First-principles data

Calculations on the gas-phase dissociative electron attachment e⁻ + IrCp(CO)(N2) → Ir(CO)(N2) + Cp⁻ with PBE0-D3(BJ)//ωB97X-D3(BJ) (remark: not checked against measurements) yield a thermochemical onset at 0 K of 1.76 eV.

With CCSD(T)//ωB97X-D3(BJ), we obtain for the gas-phase dissociative electron attachment e⁻ + EtSH → CH2CH2SH + H⁻ (parent molecule: ethanethiol) (remark: not checked against measurements) a thermochemical onset at 0 K of 3.54 eV.

With B2GP-PLYP-D3(BJ)//ωB97X-D3(BJ), we obtain for the reaction CF₃COOH(g) + e⁻ → CF₃(g) + HOCO⁻(g) (parent molecule: trifluoroacetic acid) (remark: not checked against measurements) a thermochemical onset at 0 K of 2.36 eV.

Calculations on the gas-phase dissociative electron attachment e⁻ + BMe2F → BMe2 + F⁻ with PBE0-D3(BJ)//ωB97X-D3(BJ) (remark: not checked against measurements) yield a thermochemical onset at 0 K of 3.89 eV.

Calculations on FeCl(CO)₃⁺ formation from gas-phase FeCl₂(CO)₃ (e⁻ + FeCl₂(CO)₃ → FeCl(CO)₃⁺ + Cl + 2e⁻) with r²SCAN-D4//ωB97X-D3(BJ) (remark: not checked against measurements; a ground state's spin is unsure) yield a thermochemical onset at 0 K of 10.50 eV.

Calculations on the gas-phase dissociative electron attachment e⁻ + TiCpH2 → TiH2 + Cp⁻ with CCSD(T)//ωB97X-D3(BJ) (remark: not checked against measurements) yield a thermochemical onset at 0 K of 2.62 eV.

With CCSD(T)//ωB97X-D3(BJ), we obtain for the gas-phase dissociative electron attachment e⁻ + MoCl3(OMe) → MoCl3 + OCH3⁻ (remark: not checked against measurements) a thermochemical onset at 0 K of 1.81 eV.

Calculations on the gas-phase dissociative ionization e⁻ + NHMe → NMe⁺ (rearranged) + H + 2 e⁻ (parent molecule: methylaminyl radical) with r²SCAN-D4//ωB97X-D3(BJ) (remark: not checked against measurements) yield a thermochemical onset at 0 K of 11.14 eV.

With ωB97M-V//ωB97X-D3(BJ), we obtain for the gas-phase dissociative electron attachment e⁻ + AsMe2(SMe) → AsMe2⁻ + SMe (remark: not checked against measurements) a thermochemical onset at 0 K of 1.94 eV.

Calculations on the gas-phase dissociative ionization e⁻ + SnMe2(NMe2) → SnMe2 + NMe2⁺ + 2 e⁻ with r²SCAN-D4//ωB97X-D3(BJ) (remark: not checked against measurements; a ground state's spin is unsure; the ion is taken intact, though it has a lower isomer) yield a thermochemical onset at 0 K of 10.19 eV.

Calculations on the gas-phase dissociative electron attachment e⁻ + Zn(tBu) → Zn + tBu⁻ with B2GP-PLYP-D3(BJ)//ωB97X-D3(BJ) (remark: not checked against measurements) yield a thermochemical onset at 0 K of 0.41 eV.

With B2GP-PLYP-D3(BJ)//ωB97X-D3(BJ), we obtain for the gas-phase dissociative electron attachment e⁻ + BMeCl2 → BCl2 + CH3⁻ (remark: not checked against measurements) a thermochemical onset at 0 K of 4.49 eV.

Calculations on the gas-phase dissociative ionization e⁻ + Se(OH)(OEt) → Se(OH) + OEt⁺ (rearranged) + 2 e⁻ with PBE0-D3(BJ)//ωB97X-D3(BJ) (remark: not checked against measurements) yield a thermochemical onset at 0 K of 8.68 eV.

With CCSD(T)//ωB97X-D3(BJ), we obtain for the gas-phase dissociative electron attachment e⁻ + SiMe2(NEt2) → SiMe2⁻ + NEt2 (remark: not checked against measurements) a thermochemical onset at 0 K of 2.45 eV.

Calculations on the gas-phase ion-pair formation e⁻ + RhBr4 → RhBr3⁺ + Br⁻ + e⁻ with ωB97M-V//ωB97X-D3(BJ) (remark: not checked against measurements; a ground state's spin is unsure) yield a thermochemical onset at 0 K of 7.88 eV.

Calculations on the gas-phase dissociative ionization e⁻ + SiMeBr3 → SiMeBr2⁺ + Br + 2 e⁻ with r²SCAN-D4//ωB97X-D3(BJ) (remark: not checked against measurements) yield a thermochemical onset at 0 K of 11.10 eV.

Calculations on the polar dissociation of an isolated Fe(CO)₃(PH₃) molecule to Fe(CO)₂(PH₃)⁻ and CO⁺ by electron impact with B2GP-PLYP-D3(BJ)//ωB97X-D3(BJ) (remark: not checked against measurements; the double hybrid and the other functionals disagree; a ground state's spin is unsure; spin-contaminated; an electronic state is unsure) yield a thermochemical onset at 0 K of 15.54 eV.

Calculations on the gas-phase dissociative electron attachment e⁻ + BMe(OMe)2 → BMe(OMe) + OCH3⁻ with B2GP-PLYP-D3(BJ)//ωB97X-D3(BJ) (remark: not checked against measurements) yield a thermochemical onset at 0 K of 4.20 eV.

Calculations on electron-impact dissociative attachment of SiCl₃Br gas forming SiCl₃ and Br⁻ with B2GP-PLYP-D3(BJ)//ωB97X-D3(BJ) (remark: not checked against measurements) yield a thermochemical onset at 0 K of 0.63 eV.

Calculations on electron-impact dissociative attachment of SiF₂ClI gas forming SiFClI and F⁻ with r²SCAN-D4//ωB97X-D3(BJ) (remark: not checked against measurements) yield a thermochemical onset at 0 K of 3.14 eV.

Calculations on the reaction InH₂(NiPr₂)(g) + e⁻ → InH₂⁻(g) + NiPr₂(g) with ωB97M-V//ωB97X-D3(BJ) (remark: not checked against measurements) yield a thermochemical onset at 0 K of 1.32 eV.

With r²SCAN-D4//ωB97X-D3(BJ), we obtain for the gas-phase dissociative ionization e⁻ + TaHCl3 → TaHCl2⁺ + Cl + 2 e⁻ (remark: not checked against measurements) a thermochemical onset at 0 K of 12.43 eV.

Calculations on the gas-phase dissociative electron attachment e⁻ + IrCp(CNMe) → IrCp + CNMe⁻ (as loosely held pieces) (CNMe: methyl isocyanide) with ωB97M-V//ωB97X-D3(BJ) (remark: not checked against measurements; a ground state's spin is unsure) yield a thermochemical onset at 0 K of 3.01 eV.

With r²SCAN-D4//ωB97X-D3(BJ), we obtain for the gas-phase dissociative ionization e⁻ + Rh(NH2)2 → Rh(NH2) + NH2⁺ + 2 e⁻ (remark: not checked against measurements) a thermochemical onset at 0 K of 13.99 eV.

With PBE0-D3(BJ)//ωB97X-D3(BJ), we obtain for the gas-phase ion-pair formation e⁻ + iPr-fmd → CH3CHNCHNCH(CH3)2⁺ + CH3⁻ + e⁻ (parent molecule: the neutral radical of the N,N'-diisopropylformamidinato ligand) (remark: not checked against measurements) a thermochemical onset at 0 K of 9.47 eV.

With r²SCAN-D4//ωB97X-D3(BJ), we obtain for Al(OSiH₃)⁺ formation from gas-phase AlCl(OSiH₃) (e⁻ + AlCl(OSiH₃) → Al(OSiH₃)⁺ + Cl + 2e⁻) (remark: not checked against measurements) a thermochemical onset at 0 K of 11.96 eV.

Calculations on the gas-phase dissociative ionization e⁻ + GaMe2(tBu) → GaMe(tBu) + CH3⁺ + 2 e⁻ with PBE0-D3(BJ)//ωB97X-D3(BJ) (remark: not checked against measurements) yield a thermochemical onset at 0 K of 13.06 eV.

Calculations on the gas-phase ion-pair formation e⁻ + GaH(OtBu) → Ga(OtBu)⁺ + H⁻ + e⁻ with ωB97M-V//ωB97X-D3(BJ) (remark: not checked against measurements) yield a thermochemical onset at 0 K of 9.02 eV.

With B2GP-PLYP-D3(BJ)//ωB97X-D3(BJ), we obtain for the gas-phase dissociative electron attachment e⁻ + InH2(NH3) → InH2⁻ + NH3 (remark: not checked against measurements) a thermochemical onset at 0 K of -0.74 eV.

Calculations on the gas-phase dissociative electron attachment e⁻ + AsCl2(OtBu) → AsCl2⁻ + OtBu with B2GP-PLYP-D3(BJ)//ωB97X-D3(BJ) (remark: not checked against measurements; a ground state's spin is unsure) yield a thermochemical onset at 0 K of 1.51 eV.

Calculations on the gas-phase dissociative electron attachment e⁻ + TeH(OSiMe3) → Te(OSiMe3) + H⁻ with PBE0-D3(BJ)//ωB97X-D3(BJ) (remark: not checked against measurements) yield a thermochemical onset at 0 K of 1.94 eV.

Calculations on the gas-phase ion-pair formation e⁻ + AlMe(SiH3) → Al(SiH3)⁺ + CH3⁻ + e⁻ with B2GP-PLYP-D3(BJ)//ωB97X-D3(BJ) (remark: not checked against measurements) yield a thermochemical onset at 0 K of 9.36 eV.